r²SCAN run on tetragonal CdMg4SeTe4 (I4/mmm), at a pressure of 4 GPa (remark: doubtful) finished: static εr = 25.4
r²SCAN run on orthorhombic SrSnS3 (Pnma), constrained to the CaSnS3 lattice finished: static εr = 22.5
r²SCAN run on Ca6HfS8 (Fm-3m) finished: static εr = 11.2
r²SCAN run on monoclinic Sr2ScNbO6 (C2/m) finished: static εr = 41.1
PBEsol run on trigonal Ca2MgSe3 (P-3m1) finished: static εr = 13.6
r²SCAN run on cubic SrLu2Se4 (Fd-3m) finished: static εr = 11.9
PBEsol run on trigonal CdMg5S5Se (P3m1) finished: static εr = 7.2
r²SCAN run on tetragonal Cs2Na2Mg4As3P (I4mm), at a pressure of 4 GPa finished: static εr = 11.4
r²SCAN run on triclinic Ga4Se3S5 (P1) finished: static εr = 9.3
r²SCAN run on triclinic In2AlGaSe6 (P1), at a pressure of 2 GPa finished: static εr = 10.3
r²SCAN run on rhombohedral ScCuS2 (R-3m) finished: static εr = 12.0
PBEsol run on LiAgGa2Se4 (I-42m) (remark: doubtful) finished: static εr = 10.5